DFT results

| Formula | Symmetry | Method | Refractive index at long wavelengths | Electronic permittivity | Refractive index at 589 nm | Birefringence at long wavelengths | Birefringence at 589 nm | Abbe number |
|---|---|---|---|---|---|---|---|---|
| K2GaF5 | C2/m, monoclinic | r²SCAN shifted to the HSE06 gap | 1.42 | 2.03 | 1.43 | 0.008 | 0.008 | 110 |